{"formula": "monoclinic Ta7NbC2N2", "sg": "Pm, #6", "case": "-3.6% equibiaxial strain in (010)", "xc": "r2SCAN meta-GGA", "longest distance from C to its first shell of neighbours [Å]": 2.182, "strain normal to the (010) plane [%]": 2.782}